tetragonal Hf2ZrAl (space group P4/mmm) by HISS → computed band-gap energy 0.00 eV
cubic HfNiCuIn (space group F-43m), under biaxial strain of -2% in the (001) plane by HSE06 hybrid DFT → computed band-gap energy 0.00 eV
orthorhombic NbPt (space group Amm2), -0.5% [001] uniaxial strain by SCAN+rVV10 → computed band-gap energy 0.00 eV [lab value: unstrained NbPt (phase not stated): band gap = 0 eV (a metal, no gap)]
Al3BAs3Sb (space group P3m1) by HSE06 hybrid DFT → computed band-gap energy 0.00 eV